Formula, Symmetry, Case, Functional, Remark, Result
orthorhombic hafnium dioxide, "Pca21, orthorhombic", "substitutional Si impurity at the Hf site complexed with a substitutional Zr impurity at the Hf site, defect charge -1, electron spin 1/2, point symmetry ~C1", DD-PBE0 on HSE06 geometries, the electron may be partly the host's own, net spin on all the Hf atoms 0.05 electrons; net spin on all the O atoms 0.35 electrons; net spin on all the Si atoms 0.60 electrons; net spin on all the Zr atoms 0.01 electrons
ordered Hf0.5Zr0.5O2, "Pc, monoclinic", "substitutional La impurity at the Zr site complexed with a substitutional Ti impurity at the Hf site, polar orthorhombic phase, alternating Hf/Zr (001) layers, charge state 0, S = 1/2, approximately C1 symmetry", PBEsol on HSE06 geometries, "a lower, rearranged state exists", net spin on all the Hf atoms 0.00 electrons; net spin on all the La atoms 0.02 electrons; net spin on all the O atoms 1.01 electrons; net spin on all the Ti atoms -0.02 electrons; net spin on all the Zr atoms -0.01 electrons
bixbyite indium sesquioxide, "Ia-3, cubic", "substitutional Hf impurity at the In site complexed with a substitutional Mg impurity at the In site, net charge +1, electron spin 1/2, host In sites with 6 bonds to O averaging 2.18 Å and 6 averaging 2.19 Å, symmetry close to C1", PBEsol on HSE06 geometries, -, net spin on all the Hf atoms 0.00 electrons; net spin on all the In atoms -0.01 electrons; net spin on all the Mg atoms 0.00 electrons; net spin on all the O atoms 1.02 electrons
hexagonal La2O3, P-3m1, "Hf on La's site next to interstitial O, charge +2, spin 1/2, about C1 symmetry", PBEsol on HSE06 geometries, -, net spin on all the Hf atoms -0.01 electrons; net spin on all the La atoms 0.00 electrons; net spin on all the O atoms 1.01 electrons
zircon-type hafnium orthosilicate, -, "substitutional La impurity at the Hf site complexed with an O vacancy defect, q = -2, S = 1/2, approximate Cs symmetry", DD-PBE0 on HSE06 geometries, -, net spin on all the Hf atoms 0.42 electrons; net spin on all the La atoms 0.16 electrons; net spin on all the O atoms 0.25 electrons; net spin on all the Si atoms 0.16 electrons